{"formula": "Hg(IO3)2", "sg": "P3", "xc": "r2SCAN+rVV10", "magnetization M [Bohr magnetons per atom]": 0.0}